Calculated properties

With GGA-PBEsol, we obtain for Lu$_{2}$TiCoO$_{6}$ [Fm$\bar{3}$m, No. 225] (constrained to the La$_{2}$TiCoO$_{6}$ lattice) a mean distance to the nearest neighbour of 2.078 Å and a mean distance from the Lu site to its 12 nearest neighbours of 2.719 Å. With r2SCAN meta-GGA, we obtain for a freestanding sheet of TiSnTaS$_{6}$ (under an in-plane biaxial strain of +2.4%) a mean distance to the nearest neighbour of 2.427 Å, a height between the outermost atoms of 2.744 Å, a shortest distance from Ti to its first shell of neighbours of 2.411 Å and a longest distance from Ti to its first shell of neighbours of 2.559 Å.